Simulation summary

compound; case; method; remark; result
HfHNF* → HfHF* + N* on the Hf/N-terminated HfN(100) surface; -; RPBE//rev-vdW-DF2; this method puts whole depositions too far uphill; reaction energy (each species adsorbed separately) 2.52 eV
reaction Ti(CH3)2(Cp)* → Ti(CH3)2* + (Cp)* on Si-terminated TiSi(210) (axes b < c < a); -; r2SCAN+rVV10//rev-vdW-DF2; this method puts whole depositions too far uphill; reaction energy (each species adsorbed separately) 0.61 eV
the reaction Al(CH3CH(CH2)CH3)Cl2* → AlCl2* + CH3CH(CH2)CH3* on Al-terminated Ni2Al3(10-11); -; optB88-vdW//rev-vdW-DF2; this method puts whole depositions too far uphill; reaction energy (each species adsorbed separately) 0.29 eV
amorphous SiO2 with one OH group per six Si atoms (Si36O75H6 model); reaction Si-O + H2S → Si-SH + H-O of one molecule with one Si-O bond, lowest found in a search over such bonds; r2SCAN on r2SCAN+rVV10 geometries; "the same calculation in r2SCAN+rVV10 missed its lab check on reaction energies; the glass is a bond-switching model"; reaction energy (from the free gas and the empty glass, negative if favourable) 0.47 eV
dissociation of adsorbed CHCHCCHCHCHCO into adsorbed CHCHCCHCHCHC and O on Rh(100); -; r2SCAN+rVV10//rev-vdW-DF2; not checked against measurements; reaction energy (each species adsorbed separately) 0.28 eV
AlH(CH3)* → Al(CH3)* + H* on Al/Cu-terminated θ-CuAl2(101); -; rev-vdW-DF2; this method puts whole depositions too far uphill; reaction energy (each species adsorbed separately) -0.14 eV
non-crystalline Si3N4 with surface concentrations [NH2] = 4.3 nm⁻² and [NH] = 4.3 nm⁻²; etch step (*N)2(*NH)Si(OH) + H2O(g) → (*N)2Si(OH)2···*NH2 (H2O adding across the Si-N back bond (to *NH)), at the Si that starts bonded to O at 1.64, N at 1.71, N at 1.79 and N at 1.86 Å, 1.16 nm² cell; HSE06-D3(BJ)//r2SCAN+rVV10; "not checked against measurements; its edge-sharing tetrahedra may be unusually reactive; one patch of a glass that a learned potential made; one site of one small amorphous model; other bonds change too; the surface is metastable, as it has a lower form"; reaction energy (from the separated reactants to the product) -1.08 eV
HCN* dissociation to CH* and N* on Mo/Si-terminated t-MoSi2(110); -; RPBE//rev-vdW-DF2; not checked against measurements; reaction energy (each species adsorbed separately) -1.07 eV
(2×1) Si(100) with one hydrogen atom chemisorbed on each atom of the surface dimers; "etch step F2(g) → F (on the site's neighbour Si) + F (on the site's neighbour Si), with the surface's Si-Si and Si-Si parted (the first reaction of F2 near the C-Si back bond of (*Si)2(*SiH)CH; C in place of the reacting Si atom), 1.18 nm² cell"; HSE06-D3(BJ)//r2SCAN+rVV10; not checked against measurements; reaction energy (from the separated reactants to the product) -5.38 eV
Al(CH3CH(CH2)CH3)2* + ZrI4* → Al(CH3CH(CH2)CH3)2I* + ZrI3* on Al-terminated D0_23 ZrAl3(110); -; optB88-vdW//rev-vdW-DF2; this method puts whole depositions too far uphill; reaction energy (each species adsorbed separately) 0.43 eV
otherwise passivated Si(001)-(2×1):H surface; reaction Br* + H* → HBr(g) (recombinative desorption) at facing atoms of two dimer rows (Si-Br and Ge-H), 2.36 nm² cell; r2SCAN+rVV10; not checked against measurements; reaction energy (to the separated products) 2.98 eV
reaction cyclo[C(CH3)(NCH3)N(CH3)Si]* → SiC(CH3)(NCH3)2* on Ni/Si-terminated NiSi(010) (axes b < a < c); -; rev-vdW-DF2; "not checked against measurements; a bond is so stretched that an adsorbate may be little more than its pieces; the surface itself rearranges; a pose that displaces a surface atom is lower"; reaction energy (each species adsorbed separately) -0.05 eV